Computed values

[PBEsol] indium cobalt sulfide InCoS2 [R-3m, No. 166]: density of states N(E) averaged over approximately EF ± 0.2 eV = 0.517 states/eV per atom, average Fermi velocity = 3.504 10⁵ m/s, shear modulus (VRH average) = 25.73 GPa, isotropic Young's modulus in the Voigt–Reuss–Hill (VRH) scheme = 68.99 GPa, elastic tensor component C11 = 128.1 GPa, elastic tensor component C12 = 69.77 GPa
[PBEsol] Ti-Pt compound TiPt8 [I4/mmm, No. 139]: density of states N(E) averaged over approximately EF ± 0.2 eV = 0.905 states/eV per atom
[r²SCAN] P1 Sc5 Se4 [I4/m, No. 87], at 4 GPa: density of states N(E) averaged over approximately EF ± 0.2 eV = 0.463 states/eV per atom
[HSE06] CuAl2-type AgIn2, +1.5% uniaxial strain along [110]: density of states N(E) averaged over approximately EF ± 0.2 eV = 0.327 states/eV per atom
[BLYP] C15 TaCo2 [Fd-3m, No. 227]: density of states N(E) averaged over approximately EF ± 0.2 eV = 1.424 states/eV per atom, spin polarization near the Fermi level = -21.93 %, highest spin magnetic moment among all atomic sites = 0.381 μB
[LDA] HfTi2Te6 [P-31m], +2.4% biaxial strain in the (0001) plane (remark: doubtful: the average over energy may be far from the value at the Fermi level itself, and can even change the other way): density of states N(E) averaged over approximately EF ± 0.2 eV = 0.529 states/eV per atom
[AM05] Ta3NbW2Ag2 [Pmm2], at 6 GPa: density of states N(E) averaged over approximately EF ± 0.2 eV = 0.819 states/eV per atom
[HSE06] Zr-Pt-Ag compound ZrPt6Ag [P4/mmm, No. 123], -2.4% biaxial strain in the (001) plane: density of states N(E) averaged over approximately EF ± 0.2 eV = 0.549 states/eV per atom
[r²SCAN] Cr-Mo compound Cr4Mo3 [C2/m, No. 12]: density of states N(E) averaged over approximately EF ± 0.2 eV = 0.686 states/eV per atom
[LDA] NbCrN [P4/nmm]: density of states N(E) averaged over approximately EF ± 0.2 eV = 0.380 states/eV per atom
[r²SCAN] Nb-Mo-Ir compound Nb4MoIr3 [I4/mmm, No. 139]: density of states N(E) averaged over approximately EF ± 0.2 eV = 0.983 states/eV per atom
[PBEsol] Hf2FeSi [Amm2]: density of states N(E) averaged over approximately EF ± 0.2 eV = 0.618 states/eV per atom, average Fermi velocity = 2.742 10⁵ m/s, total-energy difference E − E_Cmcm = 17.10 meV atom⁻¹
[PBEsol] TiFeCoIn [F-43m]: density of states N(E) averaged over approximately EF ± 0.2 eV = 0.313 states/eV per atom, average Fermi velocity = 2.173 10⁵ m/s, shear modulus (VRH average) = 94.48 GPa, isotropic Young's modulus in the Voigt–Reuss–Hill (VRH) scheme = 243.1 GPa, elastic tensor component C11 = 304.7 GPa, elastic tensor component C12 = 132.2 GPa
[LDA] Ta-Co compound TaCo [Cmcm, No. 63]: density of states N(E) averaged over approximately EF ± 0.2 eV = 0.552 states/eV per atom, average Fermi velocity = 2.641 10⁵ m/s
[LDA] scandium cobalt lead germanide Sc3CoPb3Ge2 [P-62m, No. 189], on the lattice of Sc3CoGa3Ge2: density of states N(E) averaged over approximately EF ± 0.2 eV = 0.599 states/eV per atom
[WC] Hf-Fe-Al compound HfFeAl5 [P4/mmm, No. 123], at 10 GPa: density of states N(E) averaged over approximately EF ± 0.2 eV = 0.365 states/eV per atom